Simulation summary

| Formula | System | Method | Remark | Change in adsorption energy from the clean surface (positive if weaker) [eV] |
|---|---|---|---|---|
| NO on Ru(0001) at an initial Cp coverage of 1.9 nm⁻² | supercell area of 1.59 nm² | RPBE//rev-vdW-DF2 | the same calculation in rev-vdW-DF2 missed its lab check on clean surfaces; the clean surface's cell may differ in width | -0.03 |
| adsorbed SiCl$_{4}$ on iPr-amd-precovered (1.3 nm⁻²) Ni/Si-terminated NiSi(111) | 1.54 nm² cell, iPr-amd: N,N'-diisopropylacetamidinate | optB88-vdW//rev-vdW-DF2 | the same calculation in rev-vdW-DF2 missed its lab check on clean surfaces; the clean surface's cell may differ in width | -0.13 |